Calculated properties

When the Ga_Ge-V_Ge associate in alpha-Ge (at the measured lattice, charge 0, spin 1/2, about Cs symmetry, nucleus: Ge with 4 Ge at 2.45 to 2.48 Å, 5.91 Å from the atom with the most spin, mean of 2 alike) is calculated with HSE06 (remark: sensitive to the k-mesh; rough, as it's sensitive to the k-mesh; the isotropic part lacks core polarization), the ⁷³Ge principal hyperfine coupling constant of smallest magnitude is -15.5 MHz, the ⁷³Ge A-tensor principal component (second largest in magnitude) is -16.0 MHz and the largest-magnitude principal value of the ⁷³Ge hyperfine tensor is -20.2 MHz.